DFT results

formula & symmetry & system & theory & remark & defect contribution to the mean phonon scattering rate at 2 THz [ns⁻¹] & defect contribution to the mean phonon scattering rate at 3 THz [ns⁻¹] & defect contribution to the mean phonon scattering rate at 4 THz [ns⁻¹] & defect contribution to the mean phonon scattering rate at 6 THz [ns⁻¹] & defect contribution to the mean phonon scattering rate at 8 THz [ns⁻¹] & defect contribution to the mean phonon scattering rate at 12 THz [ns⁻¹] \\
\hline
4H-silicon carbide & P6$_3$mc, No. 186 & Pd replacing Si (Pd$_{Si}$), 4H phase, 1×10²⁰ cm⁻³ defects on Si h sites, charge state +2, without free-carrier scattering & PBEsol (partly with r2SCAN force constants) + T-matrix and Boltzmann transport & the same calculation in r2SCAN missed its lab check on dopants that give free carriers; the defect's scattering is probably a little low; from a small supercell, whose images affect the defect strongly & 1.4 & 21 & 620 & 66 & 82 & 110 \\